{"formula": "Ti2NiAl3", "sg": "Pmm2", "xc": "r²SCAN", "remark": "doubtful: it includes the strain energy of another functional's geometry", "ΔH_f [eV/atom]": -0.45}
{"formula": "Sn₃CuHf₅", "sg": "P6₃/mcm, No. 193", "xc": "GGA-PBE", "remark": "doubtful: it includes the strain energy of another functional's geometry", "ΔH_f [eV/atom]": -0.37}